First-principles data

compound  space group  case  method  D(E) averaged from about 0.2 eV below to about 0.2 eV above E$_F$ [states/eV per atom]  ⟨v$_F$⟩ [10⁵ m/s]
CoPtB$_2$  Amm2  using the CoNiB$_2$ cell parameters  revTPSS  0.341  5.039